DFT results

According to DFT-PBEsol, BaPbFeO3 (Imm2) (under 2.5 GPa) has a magnetization M of 0.48 μ_B/atom.
At the WC level, CsNaPdI2Br4 (I-4m2) (remark: doubtful: it includes the strain energy of another functional's geometry) shows a formation enthalpy of -1.22 eV/atom.
According to PET-OMat-S (machine-learned potential), CoRu3Ni2Si3 (I-4m2) has a formation enthalpy of 0.04 eV/atom.
According to rev-vdW-DF2, BaSnO2 (P4mm) has a hole effective mass m_h* harmonically averaged over directions of 0.977 m_e, a G_VRH of 26.97 GPa, a VRH-averaged elastic modulus E of 70.42 GPa, an elastic stiffness coefficient c11 of 100.5 GPa and an elastic stiffness coefficient c12 of 82.39 GPa.